{"compound": "Ca6As3P", "space_group": "P21/c", "method": "r2SCAN+rVV10", "effective mass of electrons at an angle of 16° to the crystallographic a axis [m_e]": 0.48, "conduction-band effective mass normal to that direction [m_e]": 0.52}